DFT results

1. C1 Cu1 La1 Mn1 (P4/nmm): r²SCAN (remark: The state that began with all its spins parallel has moments of quite other sizes, and lies 27 meV per spin above this order in r2SCAN, which is far less than in the model. So its spins don't follow the model, and none of these values can be relied on) Neel temperature 248 K, mean-field estimate of the ordering temperature 664 K, TCW -236 K, bandwidth of the spin-wave dispersion 275 meV, spin-wave velocity along the fastest direction 26 km/s, lowest spin-wave speed c_min 21 km/s
2. ZrTi2In (P4/mmm): r²SCAN Neel temperature 343 K, mean-field estimate of the ordering temperature 407 K, TCW -64 K
3. Sr3Co2O4Cl2 (I4/mmm): r²SCAN Neel temperature 211 K, mean-field estimate of the ordering temperature 347 K, TCW -171 K, bandwidth of the spin-wave dispersion 80 meV, spin-wave velocity along the fastest direction 25 km/s, lowest spin-wave speed c_min 0.14 km/s
4. C1 Mn1 Pt1 Ti2 (P4/mmm): r²SCAN Neel temperature 470 K, TCW 299 K
5. LaCr4N4 (I4/m): r²SCAN Neel temperature 806 K, mean-field estimate of the ordering temperature 1100 K, TCW -514 K, bandwidth of the spin-wave dispersion 304 meV, spin-wave velocity along the fastest direction 59 km/s
6. Co1 Fe1 Ta1 Zn1 (F-43m): r²SCAN Neel temperature 549 K, mean-field estimate of the ordering temperature 731 K, bandwidth of the spin-wave dispersion 686 meV, spin-wave velocity along the fastest direction 140 km/s
7. Na1 O2 V1 (C2/m): r²SCAN Neel temperature 147 K, TCW -62 K
8. Ir1 O4 Sn1 (Cmmm): r²SCAN Neel temperature 85 K, spin-wave velocity along the fastest direction 18 km/s
9. Ga4 Sc1 V2 (I4/mmm): r²SCAN (remark: The state that began with all its spins parallel has lost its moments, and lies 115 meV per spin above this order in r2SCAN, which is far less than parallel spins do in the model. So its spins don't follow the model, and none of these values can be relied on) Neel temperature 981 K, mean-field estimate of the ordering temperature 1340 K, TCW -716 K, bandwidth of the spin-wave dispersion 740 meV, spin-wave velocity along the fastest direction 180 km/s, lowest spin-wave speed c_min 140 km/s
10. Al3 Sc5 (I4/mmm): r²SCAN Neel temperature 183 K, mean-field estimate of the ordering temperature 363 K, TCW 246 K, bandwidth of the spin-wave dispersion 649 meV, spin-wave velocity along the fastest direction 29 km/s
11. Cr1 Lu1 O2 (P2/c): r²SCAN Neel temperature 273 K
12. Eu2 Ge2 Se5 (P2_1/c): r2SCAN+U Neel temperature 7.3 K, mean-field estimate of the ordering temperature 11 K, TCW -7.8 K, bandwidth of the spin-wave dispersion 0.99 meV, spin-wave velocity along the fastest direction 0.38 km/s, lowest spin-wave speed c_min 0.31 km/s